Simulation summary

B20 cobalt monosilicide, neutral Co-on-Si antisite, supercell of 32 atoms
functional: GGA-PBE
remark: doubtful: the moment doesn't fit the electron count, so bands are partly filled on this k-mesh
theoretical energy of the lowest unoccupied state relative to the highest occupied state: 0.000 eV

CuInF4 (C2/m), Sn substituting for In, 1 in 5
functional: GGA-PBEsol
theoretical energy of the lowest unoccupied state relative to the highest occupied state: 0.000 eV

LaLuCO (#160), neutral La monovacancy, supercell of 28 atoms
functional: GGA-PBEsol
remark: doubtful: the moment doesn't fit the electron count, so bands are partly filled on this k-mesh
theoretical energy of the lowest unoccupied state relative to the highest occupied state: 0.000 eV

ordered In$_{0.25}$Ga$_{0.75}$Te$_{0.25}$Se$_{0.75}$ (#156), Sn incorporated on the In sublattice, 1 in every 4 substituted
functional: DFT-LDA
theoretical energy of the lowest unoccupied state relative to the highest occupied state: 0.000 eV